Computed values

formula & symmetry & case & method & remark & surface energy per unit area [J/m^2] & experiment \\
\hline
half-Heusler SnGaLi(210) surface & F$\bar{4}$3m & - & DFT (r2SCAN) & - & 0.67 & - \\
CaSrCs$_2$I$_6$(010) surface & P2$_1$/c & - & DFT (r2SCAN) & - & 0.19 & - \\
Si(100) surface & - & - & DFT (r2SCAN) & - & 1.49 & surface energy 1.36 J/m² (diamond, single crystal, (100) face) \\
FeTa2N3 & P63/mmc & (10-14) surface & DFT (r2SCAN) & - & 2.35 & - \\
Pt$_7$Ta(20$\bar{2}$1) surface & P$\bar{6}$m2 & - & DFT (r2SCAN) & - & 1.92 & - \\
GaSe$_2$(001) surface & P$\bar{1}$ & - & r²SCAN+rVV10 & - & 0.32 & - \\
Ni6B5 & C2/c & (111) surface, no spin & DFT (r2SCAN) & - & 2.14 & - \\
LiAl2TaW2N6 & C2221 & (001) surface & DFT (r2SCAN) & may be polar & 2.66 & - \\
KGdC$_2$O$_6$(11$\bar{1}$) surface & C2/c & - & DFT (r2SCAN) & - & 0.24 & - \\
Ca$_2$Sr$_3$Ba$_3$Na$_2$B$_6$N$_{12}$(11$\bar{2}$0) surface & R$\bar{3}$m & - & DFT (r2SCAN) & - & 1.25 & - \\
Bi$_{13}$O$_{20}$(211) surface & P23 & - & DFT (r2SCAN) & perhaps lowered by a distortion & 0.52 & - \\
Mg$_{16}$Ca$_7$GeF$_{48}$(20$\bar{1}$) surface & C2 & - & DFT (r2SCAN) & - & 0.56 & - \\
CoMn$_3$Si$_4$(11$\bar{2}$0) surface & R3 & - & DFT (r2SCAN) & - & 1.75 & - \\
KBaScWO6 & F-43m & (110) surface & DFT (PBEsol) & - & 1.13 & - \\
Be$_3$CdSe$_4$(130) surface & Pna2$_1$ & - & r²SCAN+rVV10 & - & 0.56 & - \\
Mo5Ga & P-3m1 & (10-10) surface & DFT (r2SCAN) & - & 2.73 & - \\
CdLiTeBr(100) surface & Pmn2$_1$ & - & DFT (r2SCAN) & - & 0.22 & - \\
Ru2ZrAl & P4/mmm & (101) surface & DFT (r2SCAN) & - & 2.52 & - \\
PtNiW(011) surface & Ama2 & treated as non-magnetic & DFT (r2SCAN) & - & 2.92 & - \\
AlFe$_2$Mn$_2$WVSi(112) surface & P$\bar{4}$m2 & treated as non-magnetic & DFT (r2SCAN) & - & 3.19 & - \\
Nb$_{36}$O$_{37}$(001) surface & Cmmm & - & DFT (r2SCAN) & - & 2.01 & - \\
Ba$_{2}$GaHfO$_{5}$F(114) & I4mm & - & DFT (r2SCAN) & - & 1.17 & - \\
Hg$_{10}$GeTcSe$_4$S$_8$(011) surface & P1 & - & r²SCAN+rVV10 & may be polar & 0.27 & - \\
Pa$_3$P$_4$(100) surface & I$\bar{4}$3d & - & DFT (r2SCAN) & - & 1.41 & - \\